Calculated properties

With HSE06 with spin–orbit coupling, we obtain for holes in SrAg2O4 (space group I41/a) (remark: The holes are so heavy that they may hop rather than move in bands, which the calculation assumes) a (S²σ/τ)_max at T = 300 K of 16 ×10¹⁰ W/(m K² s), a (S²σ/τ)_max at T = 600 K of 18 ×10¹⁰ W/(m K² s) and a (S²σ/τ)_max at T = 900 K of 19 ×10¹⁰ W/(m K² s).

Calculations on antisite calcium on the gallium sublattice in Ga<sub>2</sub>CaSe<sub>4</sub> (space group I422, no. 97) with r2SCAN+rVV10 with HSE06 band edges yield a (0/-) acceptor level above the valence band of 1.25 eV and a (0/-) acceptor level below the conduction band of 1.37 eV.

With r2SCAN+rVV10, we obtain for RhAuCl<sub>4</sub> (space group C2/c, no. 15) a gold electric field gradient (V<sub>zz</sub>) of -38.2 ×10²¹ V/m², an asymmetry parameter of the electric field gradient at Au of 0.06, an unsigned quadrupole coupling constant (QCC) of Au of 505 MHz and a highest zero-field quadrupole resonance frequency of the Au nuclei of 253 MHz.

With r²SCAN, we obtain for PtRh<sub>4</sub>Y<sub>5</sub> (space group P4/mmm, no. 123) a platinum electric field gradient (V<sub>zz</sub>) of -3.13 ×10²¹ V/m² and an asymmetry parameter of the electric field gradient at Pt of 0.00.

With r2SCAN+rVV10, we obtain for SnCaBaSb<sub>2</sub> (space group Cmc2<sub>1</sub>, no. 36) a Sn a-axis RMS displacement at 298 K of 0.149 angstrom, a root-mean-square displacement of tin atoms along b at 298 K of 0.132 angstrom, a root mean square atomic displacement (Sn, ∥ c, 298 K) of 0.138 angstrom, a Sb a-axis RMS displacement at 298 K of 0.127 angstrom, a root-mean-square displacement of antimony atoms along b at 298 K of 0.133 angstrom and a root mean square atomic displacement (Sb, ∥ c, 298 K) of 0.151 angstrom.

With r2SCAN with HSE06 band edges, we obtain for chlorine replacing oxygen in VScO<sub>4</sub> (space group Cmcm, no. 63) (8f site at (0, 0.24, 0.04), most favorable growth conditions for the defect) (remark: further charges may be stable) a defect formation energy with E<sub>F</sub> halfway between the VBM and CBM of 0.52 eV.

With r2SCAN+rVV10 with HSE06 band edges, we obtain for Fm-3m MgO(100) on Fm-3m PbS(100) (remark: this method missed its lab check) an electron barrier from PbS into MgO of 4.56 eV.

With r2SCAN+rVV10 with HSE06 band edges, we obtain for the orthorhombic AlGaN<sub>2</sub>(010) [wurtzite (10-10)]/post-perovskite CaPtO<sub>3</sub>(001) interface a hole barrier from AlGaN<sub>2</sub> into CaPtO<sub>3</sub> of -0.38 eV and an electron barrier from CaPtO<sub>3</sub> into AlGaN<sub>2</sub> of 0.91 eV.

With r²SCAN, we obtain for Zn<sub>6</sub>Au<sub>3</sub>Ba<sub>2</sub> (space group P-62m, no. 189) an unsigned quadrupole coupling constant (QCC) of Au of 277 MHz and a highest zero-field quadrupole resonance frequency of the Au nuclei of 154 MHz.

With r2SCAN with spin–orbit coupling, we obtain for Ga<sub>5</sub>Co<sub>6</sub>Ti (space group Cmmm, no. 65) a MCA constant of 0.039 MJ/m³ and an E<sub>MCA</sub> of 0.0059 meV per magnetic atom.

Calculations on a neutral Cr vacancy in AgCr2Te4 (space group Fd-3m) (Cr-rich) with r2SCAN+rVV10 yield a defect formation energy without geometry optimisation of 3.00 eV.

With r2SCAN with HSE06 band edges, we obtain for thulium replacing strontium in Ga<sub>2</sub>SrGe<sub>2</sub>O<sub>8</sub> (space group P2<sub>1</sub>/c, no. 14) (at the chemical potential limit most favorable to the defect) (remark: further charges may be stable) a defect formation energy with E<sub>F</sub> halfway between the VBM and CBM of 0.90 eV.

Calculations on the 193Ir nuclear gamma resonance (NGR) spectrum of IrZr<sub>2</sub> (space group Pnma, no. 62) with r²SCAN yield an Ir quadrupole splitting of 2.28 mm/s, an iridium electric field gradient (V<sub>zz</sub>) of 14.7 ×10²¹ V/m² and an asymmetry parameter of the electric field gradient at Ir of 0.14.

With r2SCAN+U, we obtain for FeP3O11 (space group C2/c) an O a-axis RMS displacement at 298 K of 0.119 angstrom, a root-mean-square displacement of oxygen atoms along b at 298 K of 0.119 angstrom and a root mean square atomic displacement (O, ∥ c, 298 K) of 0.130 angstrom.

Calculations on Ag<sub>2</sub>PF<sub>6</sub> (space group C2/c, no. 15) with r²SCAN yield a 400–700 nm absorption cross section per volume of a sphere in water in the small-particle limit of 1.3 μm²/μm³ and a 700–1350 nm absorption cross section per volume of a sphere in water in the small-particle limit of 22 μm²/μm³.

Calculations on the 193Ir nuclear gamma resonance (NGR) spectrum of IrBa<sub>2</sub>O<sub>4</sub> (space group P4/mmm, no. 123) with r²SCAN yield an Ir quadrupole splitting of 7.79 mm/s, an iridium electric field gradient (V<sub>zz</sub>) of 50.5 ×10²¹ V/m² and an asymmetry parameter of the electric field gradient at Ir of 0.00.

With r2SCAN with spin–orbit coupling, we obtain for CrMgLa<sub>2</sub>O<sub>6</sub> (space group P-1, no. 2) a m<sub>L</sub>(Cr) with the spin axis along [0.40 1 −0.19] of -0.032 Bohr magnetons and a m<sub>L</sub>(Cr) with the spin axis along [1 −0.54 0.36] of -0.031 Bohr magnetons.

Calculations on Pd<sub>15</sub>MnSb<sub>4</sub> (space group P4/mmm, no. 123) with r2SCAN with spin–orbit coupling yield a m<sub>L</sub>(Mn) with spins along the c direction of 0.015 Bohr magnetons and an orbital moment per Mn atom (M ∥ a) of 0.015 Bohr magnetons.

With r²SCAN, we obtain for Zn<sub>3</sub>FeLa<sub>4</sub> (space group P4/mmm, no. 123) a ρλ product along the least favorable axis of 32.9 ×10⁻¹⁶ Ω m² and a current spin polarisation P of 12 %.

With r2SCAN with spin–orbit coupling, we obtain for Gd<sub>2</sub>Si<sub>2</sub>O<sub>7</sub> (space group C2/m, no. 12) a MCA constant of 0.48 MJ/m³ and an E<sub>MCA</sub> of 0.22 meV per magnetic atom.

With HSE06 with spin–orbit coupling, we obtain for holes in Sr2BiGaO6 (space group I4/m) a (S²σ/τ)_max at T = 300 K of 35 ×10¹⁰ W/(m K² s), a (S²σ/τ)_max at T = 600 K of 60 ×10¹⁰ W/(m K² s) and a (S²σ/τ)_max at T = 900 K of 67 ×10¹⁰ W/(m K² s).

Calculations on Ga<sub>2</sub>PtIr (space group P4/mmm, no. 123) with r²SCAN yield an iridium electric field gradient (V<sub>zz</sub>) of 16.5 ×10²¹ V/m², an asymmetry parameter of the electric field gradient at Ir of 0.00, an unsigned quadrupole coupling constant (QCC) of Ir of 326 MHz, a highest zero-field quadrupole resonance frequency of the Ir nuclei of 163 MHz, a platinum electric field gradient (V<sub>zz</sub>) of 10.5 ×10²¹ V/m² and an asymmetry parameter of the electric field gradient at Pt of 0.00.

With r2SCAN+rVV10, we obtain for monolayer Sb2Te3 on AuAl2(111) a change in E<sub>vac</sub> after adding the 2D layer of -0.203 eV.

With r²SCAN, we obtain for amorphous Ta<sub>38</sub>Ni<sub>26</sub>B<sub>22</sub>W<sub>14</sub> (remark: a learned potential made the glass; the density missed its lab check) a mean coordination by solid-angle shells of 11.657 and a mean bond length by solid-angle shells of 2.683 Å.

With r2SCAN+rVV10 with HSE06 band edges, we obtain for the L12 ScRh<sub>3</sub>(100)/monoclinic B<sub>4</sub>C(010) interface (remark: this method failed a lab check: a barrier's change between two metals on one substrate) an n-type barrier height of 2.66 eV and a p-type barrier height of 1.13 eV.

With G0W0@r2SCAN, we obtain for LuPrSe<sub>3</sub> (space group Cmcm, no. 63) (after r2SCAN+rVV10 structural relaxation) (remark: 4f levels left out) a theoretical minimum direct band gap of 1.89 eV.

With r²SCAN, we obtain for the 193Ir nuclear gamma resonance (NGR) spectrum of Pt<sub>5</sub>IrLa<sub>6</sub> (space group C2/m, no. 12) an Ir quadrupole splitting of -0.20 mm/s.

Calculations on manganese replacing aluminum in Al<sub>2</sub>S<sub>3</sub> (space group I4<sub>1</sub>/amd, no. 141) (at (0, 0.25, 0.2), Wyckoff 8e, for the growth condition that minimizes the defect's E<sub>f</sub>) with r2SCAN with HSE06 band edges (remark: further charges may be stable) yield an E<sub>f</sub>(q = -1, E<sub>F</sub> = E<sub>VBM</sub>) of 1.35 eV.

Calculations on As2Te2S (space group R-3m) with r2SCAN with spin–orbit coupling (remark: The undoped crystal's own electrons and holes change the coefficient by 10 μV/K or more up to 10¹⁸ per cm³ at 600 K and up to 10¹⁹ at 900 K, and the second set's often at heavier doping and lower temperature too. Those values hang on the gap, and on giving electrons and holes the same relaxation time. r2SCAN usually makes a gap too narrow. HSE06 gives these bands a gap of 0.81 eV) yield a thermopower S (undoped, a direction, 300 K) of -512 μV K⁻¹ and an intrinsic S<sub>cc</sub>(300 K) of 497 μV K⁻¹.

Calculations on IrRh<sub>2</sub>W (space group Cmcm, no. 63) with r²SCAN yield an iridium electric field gradient (V<sub>zz</sub>) of -5.75 ×10²¹ V/m² and an asymmetry parameter of the electric field gradient at Ir of 0.33.

With HSE06 with spin–orbit coupling, we obtain for BiSr<sub>4</sub>AsO (space group I4mm, no. 107) a S (undoped, τ ∝ 1/DOS, 600 K) of -559 μV K⁻¹ and a S (undoped, τ ∝ 1/DOS, 900 K) of -357 μV K⁻¹.

Calculations on Pt<sub>2</sub>Mg<sub>2</sub>Ba (space group I4/mmm, no. 139) with r²SCAN yield a platinum electric field gradient (V<sub>zz</sub>) of -22.6 ×10²¹ V/m² and an asymmetry parameter of the electric field gradient at Pt of 0.00.